Simulation summary

LuCuSe2 (space group C2/m) was studied in r2SCAN, where its E_b (hydrogenic donor) equals 94.5 meV, its donor Bohr radius equals 5.2 angstrom and its static dielectric constant for point-charge screening equals 14.4.
pseudobrookite-type Ga2O5Ti was studied in r2SCANh, where its net magnetization equals 0.00 Bohr magnetons per atom.